DFT results

[HSE12] potassium wolframate (K₂WO₄) in I-42m: minimum optical phonon frequency ω_min at the Γ point (imaginary modes negative) = 75.80 cm-1
[DFT (r2SCAN)] Al₂GaB₂N₅ in R3m, -0.75% biaxial strain in the (0001) plane: theoretical E_g (direct) = 4.158 eV